Computed values

formula & symmetry & case & functional & remark & surface formation energy [J m⁻²] \\
\hline
CuIn & P6/mmm, No. 191 & (10$\bar{1}$0) facet, 15.3 Å thick film & DFT-PBEsol & - & 1.0 \\
MnHfF$_{6}$ & R$\bar{3}$, No. 148 & (10$\bar{1}$0) facet, 8.3 Å thick film & DFT-r2SCAN & - & 0.7 \\
La2GaTe & R-3m & (11-20) surface, 10.8 Å film & MACE-MPA-0 (machine-learned potential) & - & 0.7 \\
Ag5Al4 & I4/mmm & (110) surface, 12.3 Å film & DFT (LDA) & doubtful: it includes the strain energy of another functional's geometry & 1.2 \\